Compound; System; Method; Remark; Quadrupole coupling C_Q of ¹¹⁵In [MHz]
a-InGaZnO4 (low density, 5.53 g/cc); In atom (bonded to 5 O at 2.05 to 2.30 Å), defect-free, quenched sample 2; LAK on r2SCAN geometries; "such values missed their lab check, which had only other elements; a learned potential made the glass"; -205